Calculated properties

PBEsol predicts that Cd1 N2 Si1 [R3m] has a lowest optical phonon at the zone centre (negative if imaginary) of 114.5 cm⁻¹.